{"compound": "AgCuHgSnSe4", "space_group": "Ama2", "method": "MS0", "remark": "doubtful: it includes the strain energy of another functional's geometry", "heat of formation [eV per atom]": -0.19}
{"compound": "FeCu3", "space_group": "Cmcm", "method": "SCAN+rVV10", "density of states within about 0.4 eV of the Fermi energy [states/eV per atom]": 0.598, "largest local magnetic moment (spin contribution) [Bohr magnetons]": 3.095}
{"compound": "In2SbSe", "space_group": "R-3m", "method": "RPA@r2SCAN", "remark": "doubtful: it includes the strain energy of another functional's geometry", "heat of formation [eV per atom]": -0.27}
{"compound": "NaFe2Sb2", "space_group": "I4/mmm", "system": "-0.8% uniaxial strain along [100]", "method": "GGA-PBEsol", "c [angstrom]": 17.04, "ρ_calc [g/cm^3]": 6.130, "average nearest-neighbor distance [angstrom]": 2.696, "min. Fe–1NN distance [angstrom]": 2.452, "distance from Fe to its farthest first-shell neighbor [angstrom]": 2.603, "average strain perpendicular to the loading direction [%]": 0.372}
{"compound": "Ga3Al3P4Sb2", "space_group": "P3m1", "method": "HSE06", "Θ_D (elastic) [K]": 389.6}
{"compound": "Ti2Co2Pd2GaAl", "space_group": "P-4m2", "method": "GGA-PBEsol", "density of states within about 0.2 eV of the Fermi energy [states/eV per atom]": 0.886, "spin polarization ratio near the Fermi energy [%]": -7.71, "largest local magnetic moment (spin contribution) [Bohr magnetons]": 0.461}
{"compound": "ordered MgS0.125Se0.875", "space_group": "P3m1", "system": "-3% equibiaxial strain in (0001)", "method": "evGW0@r2SCAN", "theoretical E_g [eV]": 4.44}
{"compound": "Ti2RuNiBi2", "space_group": "I-42d", "method": "GGA-PBEsol", "Θ_D (elastic) [K]": 282.3}
{"compound": "cubic perovskite BaPuO3", "method": "r²SCAN", "net magnetic moment μ [μB/atom]": 0.80}
{"compound": "Y2Pt2O5", "space_group": "P42/m", "method": "HSE12s", "theoretical minimum vertical band gap [eV]": 3.681}
{"compound": "Fe2Co2Al7 intermetallic", "space_group": "C2/m", "method": "GGA-PBEsol", "volume per atom [Å³ per atom]": 12.9}
{"compound": "Ag3Cd2AsO6", "space_group": "C2/m", "method": "GGA-PBEsol", "lowest zone-center optical phonon frequency (negative if imaginary) [cm^-1]": 28.37}
{"compound": "Co3Ag4Cu5 intermetallic", "space_group": "P3m1", "method": "rVV10", "net magnetic moment μ [μB/atom]": 0.41}
{"compound": "PbGeP2", "space_group": "I-42d", "system": "cell parameters taken from CdGeP2", "method": "r²SCAN", "density of states within about 0.2 eV of the Fermi energy [states/eV per atom]": 0.263}
{"compound": "W2Fe3Si", "space_group": "P63/mmc", "system": "spins parallel", "method": "r²SCAN", "largest local magnetic moment (spin contribution) [Bohr magnetons]": 2.494}
{"compound": "Co2Pd2Ni", "space_group": "I4mm", "method": "PET-OMat-S (machine-learned potential)", "lowest zone-center optical phonon frequency (negative if imaginary) [cm^-1]": 100.6}